L10 PtFe, at 6 GPa by LDA (VWN) → computed energy gap 0.00 eV
Zr$_{4}$Ir$_{7}$Co (space group #12) by PET-OMat-S (machine-learned potential) → G$_{H}$ 99.89 GPa, modulus of elasticity (Hill average) 261.9 GPa
cesium silver antimony chloride double perovskite (space group #225) by PBEsol → hole effective mass (harmonic mean over directions) 0.365 mₑ
CoCu (space group #156), on the lattice of CoAl by WC → mean density of states in a window of roughly ±0.2 eV centred on E$_{F}$ 0.674 states/eV per atom, mean carrier speed at the Fermi energy 3.982 10⁵ m/s, spin polarization P close to the Fermi level -48.52 %, largest atomic spin magnetic moment 1.750 Bohr magnetons
gamma-VH2 (space group Fm-3m) by PET-OMat-S (machine-learned potential) → G$_{H}$ 75.41 GPa, modulus of elasticity (Hill average) 197.4 GPa, C$_{11}$ 261.8 GPa, C$_{12}$ 127.0 GPa, C$_{44}$ 81.27 GPa, polycrystalline Poisson's ratio ν (Hill average) 0.309
Sr2GaMnO5F (space group Pmmm) by PBEsol (remark: not the ground state) → lattice parameter along the a axis 3.796 Å, b 3.890 Å, unit-cell parameter c 7.668 Å, ρ 5.849 g/cm3, average nearest-neighbor distance 2.046 Å
Si2CGe (space group R3m), +1.5% uniaxial strain along [0001] by LDA → volume 14.5 A^3/atom
Al$_{5}$P$_{2}$As$_{2}$Sb (space group #44) by SevenNet-l3i5+D3(BJ) (machine-learned potential) → G$_{H}$ 30.75 GPa, modulus of elasticity (Hill average) 80.77 GPa, polycrystalline Poisson's ratio ν (Hill average) 0.314, empirical Vickers hardness estimate 4.643 GPa, polycrystalline longitudinal sound velocity 5.766 km/s, polycrystalline shear wave velocity 3.006 km/s
LiPtGa$_{2}$ (space group #225) by PBEsol → enthalpy of formation -0.64 eV per atom
arsenic(III) iodide (space group #148), +0.8% uniaxial strain along [1-100] by rev-vdW-DF2 → energy relative to the unstrained structure 0.197 meV atom⁻¹, uniaxial stress (tension positive) 0.243 GPa
Sr$_{4}$In$_{2}$PN (space group #38) by PBEsol (remark: doubtful: it includes the strain energy of another functional's geometry) → enthalpy of formation -0.59 eV per atom
BaAu$_{3}$Ga$_{4}$ (space group #123) by LDA (remark: doubtful: it includes the strain energy of another functional's geometry) → enthalpy of formation -0.47 eV per atom